| Formula | Method | Remark | log10 k_fwd (s⁻¹) at 200 °C | log10 k_fwd (s⁻¹) at 300 °C | log10 k_fwd (s⁻¹) at 400 °C | lg(k_rev/s⁻¹) at 300 °C, site-normalised, unit coverages | log10 of the probability of reaction per surface impingement from the gas at 300 °C |
|---|---|---|---|---|---|---|---|
| dissociation of adsorbed SiBrI3 into SiI3* and Br* on Si-terminated Mo3Si(110) | harmonic transition-state theory on optB88-vdW//rev-vdW-DF2 | the same calculation in rev-vdW-DF2 missed its lab check on barriers; it probably has a faster way to split; no saddle was found on the path | 8.9 | 9.8 | 10.4 | 6.0 | 0.0 |